{"formula": "a free-standing (010) film of 6 cation layers cut from monoclinic (P21/c) ZrO2", "case": "with 1 HF taken up on each face per 27 Å² cell", "xc": "r²SCAN+rVV10", "remark": "not checked against measurements", "surface stress along the cell's 5.13 Å edge (positive if tensile) [N/m]": 0.88, "surface stress perpendicular to the cell's 5.13 Å edge (positive if tensile) [N/m]": 1.68, "magnitude of the shear surface stress along the cell's 5.13 Å edge [N/m]": 1.40}